First-principles data

With r²SCAN, we obtain for WTa₁₀ in No. 12 a width of hyperbolic range of 0.00 eV.
With r²SCAN, we obtain for SnRh₃ in No. 139 a width of hyperbolic range of 0.00 eV.
Calculations on Al₄CuFe₃ in No. 123 with r²SCAN yield a width of hyperbolic range of 0.00 eV.
Calculations on Au₄Lu in No. 87 with r²SCAN yield a width of hyperbolic range of 0.00 eV.
With r²SCAN, we obtain for Cu₂Ge in No. 139 a width of hyperbolic range of 0.00 eV.
Calculations on Pd3Bi in Pmma with r²SCAN yield a width of hyperbolic range of 0.00 eV.
With r²SCAN, we obtain for Am₂PbO₂ in No. 139 a width of hyperbolic range of 0.33 eV.
Calculations on Pd₆WMg in No. 123 with r²SCAN yield a width of hyperbolic range of 0.00 eV.
Calculations on TiW in I4/mmm with r²SCAN yield a width of hyperbolic range of 0.00 eV.
With r²SCAN, we obtain for W₇Nb in No. 123 a width of hyperbolic range of 0.00 eV.
With r²SCAN, we obtain for AgCu₆ in No. 71 a width of hyperbolic range of 0.00 eV.
Calculations on DyRh4B4 in P42/nmc with r²SCAN yield a width of hyperbolic range of 0.00 eV.
With r²SCAN, we obtain for Hg₂Rh in No. 123 a width of hyperbolic range of 0.00 eV.
With r²SCAN, we obtain for GaPu in No. 71 a width of hyperbolic range of 0.00 eV.
Calculations on C14 Laves phase Re₂Tm with r²SCAN yield a width of hyperbolic range of 0.00 eV.
With r²SCAN, we obtain for RhNbTa₄ in No. 65 a width of hyperbolic range of 0.00 eV.